DFT results

At the DFT (r2SCAN) level, tetragonal MnFe₄SiB₂ [I4/mcm, No. 140] shows an energy of the cheapest swap of two unlike atoms of -0.13 eV.